Crystal; Symmetry; System; Functional; Result
Rh₂CoAl₃; Cmmm; -; PBEsol; formation energy -0.90 eV per atom
Ba₃SrPd₄Te₄; C2; +0.75% biaxial strain parallel to (010); HSE06; calculated E_g 0.81 eV